At the PET-MAD-S 1.6 (machine-learned potential) level, MgCd$_3$ in Pm-3m shows an isotropic shear modulus μ (Hill approximation) of 12.59 GPa, an E$_{VRH}$ of 34.86 GPa, a c$_{11}$ of 74.15 GPa, a c$_{12}$ of 38.15 GPa, a c$_{44}$ of 9.88 GPa and a Poisson's ratio (Voigt–Reuss–Hill average) of 0.384. As measured, MgCd3 (P63/mmc) has a shear modulus of 11 GPa (Voigt average from measured stiffnesses).
At the LDA level, InGa$_2$SbAs$_2$ in P3m1 shows an isotropic shear modulus μ (Hill approximation) of 32.56 GPa, an E$_{VRH}$ of 83.06 GPa, a c$_{11}$ of 109.3 GPa, a c$_{12}$ of 40.65 GPa, a c$_{13}$ of 33.23 GPa and a c$_{33}$ of 122.5 GPa.
According to PET-OMat-S (machine-learned potential), NbAl5 in P6322 has an isotropic shear modulus μ (Hill approximation) of 78.30 GPa, an E$_{VRH}$ of 188.1 GPa, a c$_{11}$ of 190.5 GPa, a c$_{12}$ of 51.77 GPa, a c$_{13}$ of 62.98 GPa and a c$_{33}$ of 209.5 GPa.
At the PET-OMAD-S+D3(BJ) (machine-learned potential) level, InGa$_3$SbAs$_3$ in Pmm2 shows an isotropic shear modulus μ (Hill approximation) of 29.48 GPa and an E$_{VRH}$ of 76.15 GPa.